Q: What does one-shot HSE06 on r²SCAN+rVV10 orbitals and geometries give for an M-phase (P21/c) Hf0.5Zr0.5O2 (101) film with 8 layers of metal ions and vacuum on both sides (hafnium and zirconium occupying alternate planes, 3 H2O added to each face of the 41 Å² cell) (remark: not checked against measurements)?
A: The energy relative to the bulk monoclinic (P21/c) phase and free H2O at 0 K is 16.0 meV per cation.

Task: estimate the LDA on r²SCAN+rVV10 geometries result for a free-standing (101) film of 8 cation layers cut from non-polar orthorhombic (Pbcn) HfO2 (indexed on a 4.9 × 5.7 × 5.2 Å cell, with 2 H2O taken up on each face per 41 Å² cell) (remark: not checked against measurements).
Answer: energy relative to the bulk monoclinic (P21/c) phase and free H2O at 0 K 254.3 meV per cation and energy of the crystal that it was cut from relative to the bulk monoclinic (P21/c) phase 184.9 meV per cation